Within r2SCAN+rVV10, a two-dimensional crystal of MoS3SeW in Pm (layer count 2) (remark: doubtful) is found to have an E_vac − E_VBM of 5.7 eV.
A two-dimensional crystal of Ge3H (bromine replacing the outermost hydrogen) was studied in revPBE, where its E_vac − E_VBM equals 5.3 eV.
The (11-20) surface of AlGaNP in P3m1 (7.0 Å thin film) was studied in HSE03, where its E_vac − E_VBM equals 5.6 eV.
A neutral tellurium vacancy (next to 3 Bi and 3 Sn) in a sheet of BiSbSnTe4 (periodic cell with 28 atoms) was studied in HSE06@PBE (remark: doubtful), where its E_vac − E_VBM equals 4.5 eV.
The (110) surface of zinc-blende cadmium(II) selenide in F-43m (12.9 Å thin film) was studied in PBE0@PBE, where its E_vac − E_VBM equals 6.6 eV. As measured, CdSe (wurtzite, P63mc) has an ionisation energy of 6.62 eV ((110) face, photothreshold).
Within r2SCAN+D3(BJ), the (010) surface of Si2N2O in Cmc21 (5.5 Å film) is found to have an E_vac − E_VBM of 6.6 eV.
Within WC, the (110) surface of zinc-blende HgSe in F-43m (10.9 Å film) is found to have an E_vac − E_VBM of 5.3 eV. In the lab, HgSe (F-43m) shows an ionisation energy of 5.8 eV (photoelectric threshold).
Within PBE, the (11-20) surface of AlCu2GaO4 in P-3m1 (4.4 Å thin film) is found to have an E_vac − E_VBM of 4.5 eV.
The (001) surface of GeSiO4 in P21/c (9.4 Å film) was studied in SCAN, where its E_vac − E_VBM equals 7.6 eV.
Within PBE+D3(BJ), a two-dimensional crystal of MoS2Se2W in Pm (layer count 2) (remark: doubtful) is found to have an E_vac − E_VBM of 4.5 eV.
The (010) surface of Cd2Pb3Se5 in C2/m (9.0 Å thin film) was studied in HSEsol, where its E_vac − E_VBM equals 5.2 eV.
The (11-20) surface of Bi2PdPtY2 in R3m (4.7 Å thin film) was studied in PBEsol, where its E_vac − E_VBM equals 3.6 eV.
A two-dimensional crystal of CdCl2-type nickelous iodide in R-3m (layer count 1) was studied in rev-vdW-DF2 (remark: not the ground state), where its E_vac − E_VBM equals 5.3 eV.
The (11-20) surface of CdHgAsI in R3m (9.2 Å film) was studied in LDA, where its E_vac − E_VBM equals 5.5 eV.
The (010) surface of B3SbAs2 in Imm2 (15.7 Å film) was studied in r2SCAN, where its E_vac − E_VBM equals 4.8 eV.
The (110) surface of calcium chromate(VI) (CaCrO4) in I41/amd (5.2 Å thin film) was studied in PBE (remark: doubtful), where its E_vac − E_VBM equals 7.5 eV.